Computed values

1. Fe₂(CH₄N₂S)₂(NO)₄(S₂O₃) [P1̄]: r²SCAN+rVV10 largest atomic moment 1.79 μB, magnetisation 0.00 T, lead of parallel spins over the best other order -115 meV per magnetic atom